{"compound": "clean GaN(0001)-(2×2) with Ga adatoms", "system": "neutral Y atom on Ga's site, 1.05 nm² slab cell", "method": "r2SCAN+rVV10", "remark": "includes a rearrangement of the surface; the dopant has lost some of that site's bonds", "mean length of the Y atom's bonds to the host (in an adatom's place) [Å]": 2.83}